Computed values

## monoclinic HfO2 (P21/c, #14), substitutional Ta impurity at the Hf site complexed with H in an interstitial position (Ta_Hf–H_i), charge -1, spin 1/2, about C1 symmetry, nucleus: Ta with 1 H at 1.79 Å and 7 O at 2.07 to 2.31 Å, part of the defect and with the most spin
DD-PBE0 on HSE06 geometries results
remark: transition-metal guests' couplings missed their lab check; much of the isotropic part may be the PAW potential's error; the PAW potential made test molecules' isotropic parts too large; the orbital term is left out, and may be large; the isotropic part lacks core polarization
isotropic ¹⁸¹Ta hyperfine coupling a: -599 MHz

## HfZrO4 (Pc, #7), substitutional Sc impurity at the Hf site complexed with a substitutional Ta impurity at the Hf site (ScHf–TaHf), polar orthorhombic phase, Hf and Zr in alternate (001) planes, charge +1, spin 1/2, about C1 symmetry, nucleus: Ta with 7 O at 1.92 to 2.24 Å, part of the defect, 4.35 Å from the atom with the most spin
HSE06 results
remark: transition-metal guests' couplings missed their lab check; the PAW potential made test molecules' isotropic parts too large; the isotropic part lacks core polarization; in a test radical the isotropic part was over 25% off the all-electron value
isotropic ¹⁸¹Ta hyperfine coupling a: 1.26 MHz

## wurtzite AlN, substitutional Ta impurity at the Al site (TaAl), charge 0, spin 1, about C3v symmetry, nucleus: Ta with 5 N at 2.04 to 2.65 Å, part of the defect and with the most spin
HSE06 results
remark: transition-metal guests' couplings missed their lab check; much of the isotropic part may be the PAW potential's error; the PAW potential made test molecules' isotropic parts too large; the orbital term is left out, and may be large; the isotropic part lacks core polarization; in a test radical the isotropic part was over 25% off the all-electron value
isotropic ¹⁸¹Ta hyperfine coupling a: -318 MHz

## zinc-blende GaAs (F-43m), Ta on Ga's site, charge +1, spin 1/2, about D2d symmetry, nucleus: Ta with 4 As at 2.50 Å, part of the defect and with the most spin
PBEsol on HSE06 geometries results
remark: transition-metal guests' couplings missed their lab check; much of the isotropic part may be the PAW potential's error; the PAW potential made test molecules' isotropic parts too large; the orbital term is left out, and may be large; the isotropic part lacks core polarization
isotropic ¹⁸¹Ta hyperfine coupling a: -62.3 MHz